Calculated properties

hexagonal TiIrPt [P63/mmc] | PBEsol | DOS within ~0.2 eV of E_F 0.611 states/eV per atom | shear modulus (VRH average) 102.4 GPa | Young's modulus (Voigt–Reuss–Hill average) 272.3 GPa | elastic stiffness constant C11 438.1 GPa | elastic stiffness constant C12 238.9 GPa | elastic stiffness constant C13 135.1 GPa
TaAsO5, film with its surfaces parallel to the (100) planes, ~10 Å thick, indexed on the ordered crystal's axes, outermost O replaced by S | PBEsol | average nearest-neighbor distance 1.794 angstrom | height difference Δz between the highest and lowest atoms 10.60 angstrom | minimum distance d_min from a substitution site to any atom in the rest of the slab 2.040 angstrom
tetragonal Al2PBi [I-42d] | PBEsol | volume 25 Å^3/atom
Mg3VRh4 [R-3m], (10-10) surface, 6.2 Å film | PET-OMat-S (machine-learned potential) | E_surf 1.8 J/m²
monoclinic TiVWFe7Co2 [Cm] | PBEsol | Co–neighbour distance averaged over the 12 closest atoms 2.496 angstrom | Fe–neighbour distance averaged over the 12 closest atoms 2.500 angstrom
hexagonal MgYAl [P-62m], (10-10)-oriented surface, 6.3 Å thick film | LDA | DOS within ~0.2 eV of E_F 1.031 states/eV per atom
tetragonal MnFe3CoNi [P4mm], (110)-oriented surface, 5.2 Å thick film | r2SCAN | magnetization M 2.5 μB per atom
tetragonal Ti2In3 [P4/m], (100)-oriented surface, 10.1 Å thick film | r2SCAN+SOC | DOS within ~0.2 eV of E_F 0.808 states/eV per atom
tetragonal WRuCo2 [P4/mmm], neutral Ru vacancy defect, 32-atom simulation cell, with respect to the elemental phases | PBEsol | energy of formation 2.4 eV
tetragonal ZrTi2In5 [I4/mmm], (100)-oriented surface, 8.5 Å thick film | HSE06 | calculated electronic band gap 0.0 eV
MnCO3 [P2/c], neutral Mn vacancy, 40-atom cell | LDA (remark: not the ground state) | total spin moment m_s of the cell 33 Bohr magnetons | maximum local spin moment 4.767 Bohr magnetons
tetragonal Ti3NbRu4 [P4/mmm], (110)-oriented surface, 4.3 Å thick film | r2SCAN (remark: doubtful) | DOS within ~0.2 eV of E_F 0.660 states/eV per atom
In3GaSe4 [P1], neutral Ga vacancy (site 1 of 2), 32-atom cell, from the pure elements | r2SCAN+D4 (remark: doubtful: it includes the strain energy of another functional's geometry) | energy of formation 2.7 eV
Al2S3 [Cm] | r2SCAN | volume 22 Å^3/atom
rhombohedral Pt2CuZn [R-3m], (11-20)-oriented surface, 6.9 Å thick film | r2SCAN+SOC | calculated electronic band gap 0.0 eV
monoclinic KTaO3 (KTO) [C2/m], neutral O vacancy defect (site 2 of 3), calculated in a cell of 30 atoms | HSE06 | calculated max. energy gap near E_F 3.168 eV | calculated electronic gap between occupied and empty levels 1.516 eV | total spin moment m_s of the cell 2 Bohr magnetons; vs measured: KTaO3 (Pm-3m): band gap = 3.5 eV (n-type)